DFT results

rock salt HfN [No. 225] / RPBE//rev-vdW-DF2 (remark: not checked against measurements) / Gibbs formation energy at 200 °C under 1 bar N₂, from solid Hf, harmonic phonons: -1.233 eV per atom / Gibbs formation energy at 300 °C under 1 bar N₂, from solid Hf, harmonic phonons: -1.186 eV per atom / Gibbs formation energy at 400 °C under 1 bar N₂, from solid Hf, harmonic phonons: -1.140 eV per atom